{"formula": "clean (0001) surface of β-Si3N4", "case": "C atom (bonded to 2 O and C, and to N of the surface) of intact adsorbed acetic acid, adsorption density 0.67 nm⁻²", "xc": "HSE06 ΔSCF on r²SCAN+rVV10 geometries", "remark": "its lab check passed, but had no case like this; the surface is metastable, as it has a lower form; at best metastable, as a reacted form is lower", "C 1s binding energy (referenced to the vacuum level of the adsorbate-free surface, calibrated to one measured line) [eV]": 294.73}
{"formula": "bare Mo(110)", "case": "C atom (bonded to 3 H and Si; one of 3 alike) of intact adsorbed SiMe3(NMe2), coverage 0.89 per nm²", "xc": "RPBE ΔSCF on r²SCAN+rVV10 geometries", "remark": "its lab check passed, but had no case like this; at best metastable, as a reacted form is lower", "C 1s core-electron binding energy (CEBE) from E_F on a scale anchored to one measured line [eV]": 284.40}
{"formula": "am-SiO2 with a surface OH concentration of 4.1 per nm²", "case": "C atom (in C3H8ClOSi; bonded to 2 H, C and Si) of the adsorbed product of the step O-Si(nPr)Cl2* + H2O → O-Si(nPr)Cl(OH)* + HCl (earlier: Si(nPr)Cl3 binds at O-H and loses Cl as HCl), adsorption density 0.69 nm⁻²", "xc": "PBEsol ΔSCF on r²SCAN+rVV10 geometries", "remark": "its lab check passed, but had no case like this; one small patch, and a learned potential made the glass; the surface is metastable, as it has a lower form; the product may have lower forms", "C 1s binding energy (referenced to the vacuum level of the adsorbate-free surface, calibrated to one measured line) [eV]": 290.05}
{"formula": "amorphous HfO2 with 6.7 OH per nm²", "case": "C atom (bonded to 2 N, and to Hf of the surface) of intact adsorbed 1,3-dimethylimidazol-2-ylidene, coverage 0.84 per nm²", "xc": "HSE06 ΔSCF on r²SCAN+rVV10 geometries", "remark": "its lab check passed, but had no case like this; one small patch, and a learned potential made the glass", "C 1s binding energy (referenced to the vacuum level of the adsorbate-free surface, calibrated to one measured line) [eV]": 290.47}
{"formula": "adsorbate-free (111) surface of CoSi2 with Si/Co/Si as its top three atomic layers", "case": "C atom (bonded to 2 F and C, and to Si of the surface; one of 2 alike) of intact adsorbed hexafluorobutadiene, adsorption density 0.91 nm⁻²", "xc": "r²SCAN ΔSCF on r²SCAN+rVV10 geometries", "remark": "its lab check passed, but had no case like this; at best metastable, as a reacted form is lower", "C 1s core-electron binding energy (CEBE) from E_F on a scale anchored to one measured line [eV]": 287.99}
{"formula": "bare TiN(100)", "case": "C atom (bonded to 2 H, N and C; one of 2 alike) of intact adsorbed trimethyl(pyrrolidino)silane, coverage 0.86 per nm²", "xc": "r²SCAN ΔSCF on r²SCAN+rVV10 geometries", "remark": "its lab check passed, but had no case like this; the hole is probably overscreened in this small cell", "C 1s core-electron binding energy (CEBE) from E_F on a scale anchored to one measured line [eV]": 287.16}
{"formula": "clean (0001) surface of ruthenium", "case": "C atom (bonded to H and 2 C, and to Ru of the surface; one of 5 alike) of intact adsorbed benzaldehyde, adsorption density 0.99 nm⁻²", "xc": "r²SCAN ΔSCF on r²SCAN+rVV10 geometries", "remark": "its lab check passed, but had no case like this", "C 1s core-electron binding energy (CEBE) from E_F on a scale anchored to one measured line [eV]": 284.32}
{"formula": "gaseous trimethoxy(methyl)silane (SiMe(OMe)3)", "case": "C atom (bonded to 3 H and O; one of 3 alike), molecule in isolation", "xc": "r²SCAN ΔSCF on r²SCAN+rVV10 geometries", "C 1s XPS binding energy on the vacuum scale with single-line experimental calibration [eV]": 292.20, "C 1s binding energy shift relative to C bonded to 4 H in gas-phase CH4 [eV]": 1.36, "C 1s binding-energy shift excluding final-state relaxation, relative to C coordinated to 4 H in gaseous CH4 [eV]": 1.75, "electronic relaxation part of the carbon 1s XPS shift, referenced to C attached to 4 H in CH4 vapour [eV]": -0.39}
{"formula": "clean (0001) face of Al2O3 in the alpha phase", "case": "C atom (bonded to N and 3 C; one of 2 alike) of intact adsorbed SiH2(NHtBu)2, adsorption density 0.73 nm⁻²", "xc": "PBEsol ΔSCF on r²SCAN+rVV10 geometries", "remark": "its lab check passed, but had no case like this; partly dissociated, with a bond stretched by over 18%; a bond of the surface opens", "C 1s binding energy (referenced to the vacuum level of the adsorbate-free surface, calibrated to one measured line) [eV]": 291.21}
{"formula": "H-covered Si(100)-p(2×1) with all dimers doubly occupied (one H per dimer Si)", "case": "C atom (in C6H18N3Sn; bonded to 3 H and N; one of 6 alike) of the adsorbed product of the step Si-H* + Sn(NMe2)4 → Si-Sn(NMe2)3* + HNMe2, adsorption density 0.85 nm⁻²", "xc": "r²SCAN ΔSCF on r²SCAN+rVV10 geometries", "remark": "its lab check passed, but had no case like this; the product may have lower forms", "C 1s binding energy (referenced to the vacuum level of the adsorbate-free surface, calibrated to one measured line) [eV]": 289.85}
{"formula": "bare AlN(10-10) surface", "case": "C atom (bonded to 3 H and Si; one of 3 alike) of intact adsorbed SiMe3(NMe2), adsorption density 1.08 nm⁻²", "xc": "r²SCAN ΔSCF on r²SCAN+rVV10 geometries", "remark": "its lab check passed, but had no case like this; at best metastable, as a reacted form is lower", "C 1s binding energy (referenced to the vacuum level of the adsorbate-free surface, calibrated to one measured line) [eV]": 289.17}
{"formula": "clean (111) surface of iridium", "case": "C atom (in CH3; bonded to 3 H, and to Ir of the surface; one of 2 alike) of reacted GaMe3 (split into CH3Ga (on Ir) and 2 × CH3 (on Ir)), adsorption density 0.98 nm⁻²", "xc": "PBEsol ΔSCF on r²SCAN+rVV10 geometries", "remark": "its lab check passed, but had no case like this; other products may be lower", "C 1s core-electron binding energy (CEBE) from E_F on a scale anchored to one measured line [eV]": 282.80}
{"formula": "clean m-ZrO2(-111)", "case": "C atom (bonded to 3 H and Si; one of 2 alike) of intact adsorbed SiMe2(NMe2)2, adsorption density 0.75 nm⁻²", "xc": "HSE06 ΔSCF on r²SCAN+rVV10 geometries", "remark": "its lab check passed, but had no case like this", "C 1s binding energy (referenced to the vacuum level of the adsorbate-free surface, calibrated to one measured line) [eV]": 289.63}
{"formula": "clean (0001) surface of cobalt", "case": "C atom (in C2H5S; bonded to 2 H, C and S) of the adsorbed product of the step EtSH → SEt* + H* (EtSH dissociates at a bond to H), adsorption density 1.19 nm⁻²", "xc": "RPBE ΔSCF on r²SCAN+rVV10 geometries", "remark": "its lab check passed, but had no case like this; the product may have lower forms", "C 1s core-electron binding energy (CEBE) from E_F on a scale anchored to one measured line [eV]": 284.80}
{"formula": "bare RuAl(110) surface", "case": "C atom (bonded to H and 2 C, and to 2 Ru of the surface) of intact adsorbed Ru(EtCp)2, adsorption density 1.00 nm⁻²", "xc": "r²SCAN ΔSCF on r²SCAN+rVV10 geometries", "remark": "its lab check passed, but had no case like this; partly dissociated, with a bond stretched by over 18%; at best metastable, as a reacted form is lower", "C 1s core-electron binding energy (CEBE) from E_F on a scale anchored to one measured line [eV]": 284.58}